Simulation summary

Compound  Space group  Case  Method  Result
RuRh2Al3  P4/mmm  neutral Al vacancy (14-fold site), 24-atom cell  HSE06  electronic DOS in a window of about ±0.4 eV centered on the Fermi energy 0.338 states/eV per atom
rhombohedral CaAg2Ga(10-10) surface  R-3m  5.2 Å slab  r2SCAN  surface energy σ 0.72 J m⁻²
Ir6Al2B  -  (111) film, slab thickness of about 9 Å, indexed in the ordered cell, Al atoms nearest the surface replaced with In  MS-PBEl  work function φ 5.05 eV
chalcopyrite cadmium tin phosphide  -  Mo substitutional on Sn (MoSn), 1/8 substitution  HSE06  energy of substitution 1.15 eV
tetragonal Ni7GaP2(100) surface  I4/mmm  7.2 Å slab  MACE-MPA-0 (machine-learned potential)  surface energy σ 1.78 J m⁻²
α-iron disilicide  -  -  PBEsol+DMFT  largest screened d-shell local moment in the paramagnetic phase 0.164 μ_B; maximum equal-time d-shell moment 1.570 μ_B
orthorhombic BaCa2Au2(110) surface  Cmc21  8.3 Å slab  r2SCAN+SOC  work function φ 2.54 eV
tetragonal KNaMoO2F4(100) surface  P4/nmm  6.0 Å slab  PBEsol  surface energy σ 0.16 J m⁻²